an O vacancy in amorphous In-Ga-Zn oxide (In:Ga:Zn = 1:1:2), 162-atom sample no. 8; DD-PBE0 + transition-state theory with r2SCAN prefactors (remark: a learned potential made the glass; not checked against measurements; corrected for the glass's own relaxation); log10 of the defect diffusion coefficient in cm²/s for charge state +2 at 100 °C: -16.4; log10 of the defect diffusion coefficient in cm²/s for charge state +2 at 200 °C: -13.3; log10 of the defect diffusion coefficient in cm²/s for charge state +2 at 300 °C: -11.3; log10 of the defect diffusion coefficient in cm²/s for charge state +2 at 400 °C: -10.0
coincidence interface of Rh(111) with N-terminated TiN(111), 16:13 lattice match, 13.9° rotation, strains of -0.4% and -0.4% in TiN; RPBE (remark: the same calculation in r2SCAN missed its lab check; an idealized interface); W$_{ad}$: 1.33 J/m²
AlMe3 adsorbed on fluorinated monoclinic HfO2(001), with 7.6 bridging F per nm², coverage 0.95 per nm², intact; rev-vdW-DF2//r2SCAN+rVV10 (remark: not checked against measurements; one of several forms of this termination; the surface is metastable, as it has a lower form); E$_{ads}$ (vs. ½ Al2Me6): -0.97 eV
4H-SiC in P63mc, B on C's site next to interstitial O, 4H polytype, charge 0, spin 1/2, on the hexagonal site of C, about Cs symmetry, nucleus: Si with 3 C at 1.87 to 1.89 Å and 1 B at 1.89 Å, 1.89 Å from the atom with the most spin, mean of 2 alike; DD-PBE0 on HSE06 geometries (remark: this charge is never the stable one); net unpaired spin inside the atomic Voronoi polyhedron: 0.015 electrons
clean Ir(111), full inhibitor layer of aniline (bound by aniline → aniline*), 1.59 nm² surface unit cell, packing density 1.3 molecules/nm²; r2SCAN+rVV10 (remark: this method missed its lab check on layers' densities and losses; one more molecule would fit); average ΔE of reaction per molecule: -2.71 eV; reaction energy of putting back the most weakly held molecule: -2.44 eV
gas-phase dissociative electron attachment e⁻ + Si(NEt2)(OMe)3 → Si(OMe)3 + NEt2⁻; PBE0-D3(BJ)//ωB97X-D3(BJ) (remark: not checked against measurements); thermochemical threshold at 0 K: 3.54 eV
the reaction SiH4* → SiH3* + H* on Co/Si-terminated CoSi(100) precovered with 8.5 Cl per nm², 1.17 nm² cell; optB88-vdW//rev-vdW-DF2 (remark: not checked against measurements; the surface itself rearranges); Δ$_r$E for separately adsorbed species: 0.55 eV
amorphous HfF4, reaction Hf(hfac)2* + F* + Hhfac(g) → Hf(hfac)3* + HF(g) at a top Hf atom (originally bonded to 6 F), 1.39 nm² cell; r2SCAN+rVV10 (remark: not checked against measurements; a state may be metastable; crowded by its periodic images; includes a rearrangement of the surface; one site of one small amorphous model); ligand-uptake reaction energy: 0.74 eV
reaction AlH$_2$Br⁺(g) → AlH$_2$(g) + Br⁺(g); ωB97M-V//ωB97X-D3(BJ) (remark: not checked against measurements); dissociation energy at 0 K: 5.76 eV
CHCHCHCHCHC adsorbed on Al-terminated γ-TiAl(110); optB88-vdW//rev-vdW-DF2 (remark: the same calculation in rev-vdW-DF2 missed its lab check); formation energy (reference species: CH$_4$(g), H$_2$(g)): 6.21 eV
elementary step Si$_2$Cl$_6$* + * → SiCl$_2$SiCl$_3$* + Cl* on Mo$_3$Si(110) with Si termination; RPBE//rev-vdW-DF2 (remark: not checked against measurements); Δ$_r$E for separately adsorbed species: -1.27 eV
gas-phase dissociative electron attachment e⁻ + GeH2(vinyl) → GeH(vinyl) + H⁻; B2GP-PLYP-D3(BJ)//ωB97X-D3(BJ) (remark: not checked against measurements); thermochemical threshold at 0 K: 1.74 eV